[r²SCAN] AsGePt in F-43m: calculated band gap = 0.00 eV
[HSE06] cubic potassium cadmium fluoride: calculated band gap = 5.09 eV